formula  system  theory  ΔS_rxn at 298 K and 1 bar [J/(mol K)]  ZPE contribution to the enthalpy of reaction [kJ/mol]
gas-phase ligand exchange Cu(dmap)2 + AlH(CH3)2 → CuH(dmap) + Al(dmap)(CH3)2  dmap: 1-dimethylamino-2-propoxide  ωB97X-D3(BJ)  7.0  5.6
gas-phase ligand exchange between WBr5 and AlH(CH3)2 to form WHBr4 and Al(CH3)2Br  -  ωB97X-D3(BJ)  9.8  6.1